| compound | system | theory | remark | log10 of the unblocked reaction probability per gas-surface encounter at 300 °C (no blocking by the layer) |
|---|---|---|---|---|
| CH3CH(CH3)OH* → CH3CH(CH2)OH* + H* on Rh(111) precovered with 9.9 CO/nm² | 1.01 nm² cell | harmonic transition-state theory on RPBE//rev-vdW-DF2 | any barrier to entering the layer is left out; may be too fast, as any rise to the separated fragments isn't counted | -24.5 |